DFT results

crystal, symmetry, case, method, remark, E_surf with the bulk solid and H2 molecules as reference states [J m-2]
Ge, P43212, "(001) surface, 5.3 Å film, hydrogen-capped", PET-OMAD-S (machine-learned potential), -, 0.409
beta-silicon carbide, -, "(110) surface plane, 7.7 Å layer with hydrogen surface passivation", PBE+D3, doubtful: it includes the strain energy of another functional's geometry, 0.072
diamond cubic silicon, -, "(001) surface plane, 4.1 Å layer with hydrogen surface passivation", PBEsol, -, 0.491
SiGe, Amm2, "(010) surface plane, 5.9 Å layer with hydrogen surface passivation", PBE, -, 0.211